| formula | symmetry | system | theory | result |
|---|---|---|---|---|
| KAgVF6 | F-43m | on the lattice of KNaVF6 | GGA-PBEsol | total magnetic moment per atom 0.11 μB per atom |
| VCr2Ta3C6 | P3 | - | GGA-PBE | mean atomic volume 10.8 Å3/atom |